Calculated properties

r2SCAN meta-GGA predicts that the (001) face of orthorhombic GdNi2Sn [Pmma, No. 51] has a surface energy per unit area of 0.6 J m-2.
r2SCAN meta-GGA gives Sr4Sn3O10 [Pbca] (remark: no self-trapped carrier was found) a stabilization energy due to electron self-trapping of 0.00 eV.
r2SCAN meta-GGA gives trigonal Ag3AuHf20Sn12 [P-31m, No. 162] a net magnetization of 0.0 μ_B/atom.
r2SCAN meta-GGA predicts that the (10-11) face of hexagonal CHf2Si [P6_3/mmc, No. 194] has a surface energy per unit area of 2.1 J m-2.
HSE06 hybrid DFT gives tetragonal AgErTe2 [P-42_1m, No. 113] (remark: 4f levels left out) a theoretical smallest valence-to-conduction band separation at the same k-point of 1.45 eV and a theoretical band gap with SOC of 1.34 eV.
r²SCAN+rVV10 gives Sc5Se4S [I4/m] an elongation of the equilibrium morphology of 1, an equilibrium morphology flatness of 1.01, a fraction of the Wulff shape covered by the predominant {hkl} family of 62 %, a ⟨γ⟩_Wulff of 0.702 J m-2, a formation energy ΔEf for a 5 nm crystallite of -1.778 eV per atom and a sphericity of the Wulff shape of 0.82.
HSEsol predicts that tetragonal Cd11PtTe16Zn4 [I-42m, No. 121] has a net magnetization of 0.0 μ_B/atom.
r2SCAN meta-GGA predicts that the (12-32) face of rhombohedral Mn3NiZr2 [R-3m, No. 166] has a work function φ of 3.8 eV.
r2SCAN meta-GGA gives trigonal In18N17SeTi36 [P-3m1, No. 164] (spin polarization neglected) a formation energy of -1.2 eV per atom.
band alignment in G0W0 (on r²SCAN's bands) predicts that the (10-11) face of trigonal BaMg2Sb2 [P-3m1, No. 164] has a quasiparticle ionisation energy (IE) from G_0W_0 of 4.51 eV and an E_vac − E_CBM (G0W0, most stable face) of 2.79 eV.
r2SCAN meta-GGA gives rhombohedral Ba3Mn2O8 [R-3m, No. 166] a ρ of 5.34 g/cm³, an energy relative to competing phases of -62 meV atom⁻¹ and a cohesive energy (E_coh) of 5.28 eV per atom. Experimentally, it has a density of 5.25 g/cm³.
r2SCAN meta-GGA gives triclinic AsGa7O28Si8 [P1, No. 1] a ρ of 4.19 g/cm³, an energy relative to competing phases of 63 meV atom⁻¹ and a cohesive energy (E_coh) of 5.66 eV per atom.